First-principles data

Formula & Space group & Theory & Enthalpy of formation [eV atom⁻¹] \\
\hline
TaMoS$_4$ & Pm & optB88-vdW & -1.2 \\